Simulation summary

formula  space group  method  remark  VCo3–VNi3 mixing energy (Pm-3m endmembers as reference) [meV per atom]
VCoNi2 intermetallic  P4/mmm, #123  DFT (PBEsol)  doubtful: the cell and its end members may not have kept one structure  -36.84